When Al₁₀TiW in P312, No. 149 is calculated with EAM (force field), the V/N is 17.0 A^3/atom.